Crystal	Symmetry	Theory	Result
SeZr2	C2/m	HSE06	computed band gap 0.00 eV
NbV5Mo2	I4/mmm	r2SCAN	reflectance (450 nm) 54 %; reflectance (550 nm) 58 %; reflectance (633 nm) 59 %; reflectance (650 nm) 59 %
CsYBeSe3	Cmcm	r²SCAN+rVV10	electrons per atom (filled shells, Cs 5p) 6.0; band centre from the valence band top (filled shells, Cs 5p) -7.96 eV; electrons per atom (filled shells, Y 4d) 1.8; electrons per atom (filled shells, Se 4p) 4.7; band centre from the valence band top (filled shells, Se 4p) -1.85 eV
AgH5O9S2	P21/c	r²SCAN+rVV10	mean Bader basin volume (Ag) 18.5 Å³; mean Bader basin volume (H) 1.3 Å³; mean Bader basin volume (S) 3.7 Å³; mean Bader basin volume (O) 15.6 Å³
Ni4RhSc	F-43m	r2SCAN	absorption of a small sphere in water (400 to 700 nm) 14 μm²/μm³; absorption of a small sphere in water (700 to 1350 nm) 3.7 μm²/μm³
BRh3Si	P21/m	r2SCAN	mean Bader basin volume (Rh) 14.7 Å³; mean Bader basin volume (Si) 9.7 Å³; mean Bader basin volume (B) 6.2 Å³
BaRh4Sn6	I-42m	r2SCAN	states at Fermi level with spin-orbit coupling 0.29 per eV per atom
C8H12CdCl2N6O6	P-1	HSE06	computed band gap 4.01 eV
Br6LiRb2Sc	Fm-3m	r²SCAN+rVV10 shifted to the HSE06 gap	onset of direct absorption at 10 per μm 4.74 eV; direct absorption at 589 nm 0.00 per μm; efficiency of an ideal solar cell 0.5 μm thick by direct absorption 0.0 %
Br3ITa	Immm	r²SCAN with spin–orbit coupling	r2SCAN gap with the coupling 1.17 eV
CaIrO6Pt	P-31c	HSE06	computed band gap 1.43 eV
Al2Ba3Ge2	C2/m	r2SCAN	mean Bader charge (Ba) 1.16 e; mean Bader charge (Al) -0.17 e; mean Bader charge (Ge) -1.57 e
Ti4Nb5In2	C2/m	r2SCAN	elastic constant (C44) 63.2 GPa; elastic constant (C55) 55.9 GPa; elastic constant (C66) 62.6 GPa; elastic constant (C15) 7.7 GPa; elastic constant (C25) 2.9 GPa; elastic constant (C35) -16.8 GPa
Pd3Pt4Ti	I4/mmm	r2SCAN	reflectance (450 nm) 64 %; reflectance (550 nm) 69 %; reflectance (633 nm) 70 %; reflectance (650 nm) 71 %
VRhSb	F-43m	r2SCAN	volume 18.6 Å³ per atom
NbVO4	I41/a	r²SCAN+U	mean Bader charge (Nb) 2.85 e; mean Bader charge (V) 2.00 e; mean Bader charge (O) -1.21 e